First-principles data

| compound | space group | functional | result |
|---|---|---|---|
| Zr2Ni2InBi | I-42d | r2SCAN+SOC | spin-splitting energy ΔE (VB) 0.00 meV; magnitude of the conduction-band spin splitting 14 meV; spin-splitting strength α in the conduction band 0.34 eV Å |
| monoclinic CoAcKO<sub>4</sub> | P2<sub>1</sub>/m, No. 11 | HSE06 hybrid DFT | computed E<sub>g</sub>^dir 3.17 eV; computed E<sub>g</sub> (with SOC) 3.16 eV |
| tetragonal ZnPt<sub>4</sub>La<sub>2</sub>Si<sub>3</sub> | P-4m2, No. 115 | r2SCAN meta-GGA | shear modulus 38.9 GPa; Young's modulus (Y) 107 GPa; Poisson's ratio 0.38; density 10.8 g/cm^3; bulk modulus 147 GPa; elastic anisotropy index Aᵁ 3.1 |
| cubic WVTi<sub>2</sub> | F-43m, No. 216 | r2SCAN meta-GGA | CIELAB lightness L* 77; CIELAB red-green coordinate a* 1; color parameter b* 2; C* value in CIELAB color space 2 |
| monoclinic AgCuY | P2<sub>1</sub>/c, No. 14 | r2SCAN meta-GGA | distance between nearest copper atoms 2.41 angstrom; distance between the nearest copper and silver atoms 2.59 angstrom; distance between the nearest yttrium and copper atoms 2.89 angstrom |
| LaPt2Cu | R-3m | r2SCAN meta-GGA | number of electrons in occupied 3d states per Cu atom 9.7; mean energy of the filled copper 3d states measured from the Fermi level -2.86 eV |
| tetragonal SrCsH<sub>2</sub>F | P4/mmm, No. 123 | r2SCAN shifted to the HSE06 gap | refractive index perpendicular to the c axis at 589 nm 1.68; refractive index for 589 nm light polarised parallel to the c-axis 1.67 |
| monoclinic Ga<sub>2</sub>Co<sub>4</sub>Ca<sub>3</sub> | C2/m, No. 12 | r2SCAN meta-GGA | V/N 19 Å3/atom |
| tetragonal RuNb<sub>2</sub>Ta<sub>2</sub> | I4/mmm, No. 139 | r2SCAN meta-GGA | electronic density of states at the Fermi level N(E<sub>F</sub>) 0.56 per eV per atom |
| tetragonal CrMgSc<sub>2</sub>C | P4/mmm, No. 123 | r2SCAN meta-GGA | mean Bader basin volume V<sub>Bader</sub> of Sc 13.2 Å^3; mean Bader basin volume V<sub>Bader</sub> of Mg 13.5 Å^3; mean Bader basin volume V<sub>Bader</sub> of Cr 24.9 Å^3; mean Bader basin volume V<sub>Bader</sub> of C 16.3 Å^3 |
| triclinic C<sub>11</sub>H<sub>20</sub>PPd | P-1, No. 2 | r2SCAN+rVV10 | distance between the nearest carbon and hydrogen atoms 1.08 angstrom; distance between the nearest carbon and phosphorus atoms 1.83 angstrom; distance between the nearest palladium and carbon atoms 2.17 angstrom |
| tetragonal Zn<sub>2</sub>FeZr<sub>3</sub> | P4/mmm, No. 123 | r2SCAN meta-GGA | bare plasma frequency ω<sub>pl</sub> 2.65 eV; RMS Fermi velocity 2.78 ×10⁵ m/s; electrical resistivity times electron MFP 21.6 ×10⁻¹⁶ Ω m²; minimum plasma frequency 1.29 eV; highest plasma frequency ω<sub>p</sub> in any direction 3.11 eV; ρλ product along the best axis 15.9 ×10⁻¹⁶ Ω m² |
| monoclinic titanium(III) borate | C2/c, No. 15 | r2SCAN+U | fully spin-polarised energy range at the top of the valence band 2.69 eV; energy separation between the spin-up and spin-down conduction band minima 0.52 eV |
| tetragonal AlZn<sub>4</sub>Zr<sub>5</sub> | P4/mmm, No. 123 | r2SCAN meta-GGA | V/N 19 Å3/atom |
| orthorhombic NiLuC<sub>2</sub> | Amm2, No. 38 | r2SCAN meta-GGA | shear modulus 109 GPa; Young's modulus (Y) 272 GPa; Poisson's ratio 0.25; density 9.37 g/cm^3; bulk modulus 167 GPa; elastic anisotropy index Aᵁ 0.47 |
| monoclinic UNaK<sub>2</sub>Se<sub>4</sub> | P2/m, No. 10 | r2SCAN+rVV10 | V/N 29 Å3/atom |